Calculated properties

BaAl2Ga2 (I4/mmm) was studied in DFT (LDA), where its volume equals 21.4 Å³ per atom.
Within DFT-r2SCAN, PtAg3 (Pm-3m) (+2% strain along the [001] axis, no transverse cell relaxation) is found to have a density of states within about 0.2 eV of the Fermi level of 0.285 states/eV per atom, a mean Fermi velocity of 9.975 10⁵ m/s, an energy relative to the unstrained cell of 3.433 meV/atom and a uniaxial stress, positive in tension of 3.211 GPa.
Within PET-OMAD-S (machine-learned potential), AgBC4P3N (R3m) is found to have a shear modulus (Hill average) of 5.10 GPa, a Young's modulus (Hill average) of 14.47 GPa, a highest zone-centre vibration of the computed cell of 2248 cm⁻¹, a Poisson's ratio (Hill average) of 0.420, a longitudinal speed of sound in a polycrystal of 4.496 km/s and a transverse speed of sound in a polycrystal of 1.667 km/s.
hcp cadmium (P63/mmc) (-1.5% strain applied along the [11-20] axis) was studied in MACE-MPA-0 (machine-learned potential), where its lowest optical phonon at the zone centre (negative if imaginary) equals 28.35 cm⁻¹.